Calculated properties

Crystal	Space group	System	Method	Theoretical band gap [eV]
NaSbO2	C2/c	(110) surface, 9.2 Å film	HSE06@PBE	2.8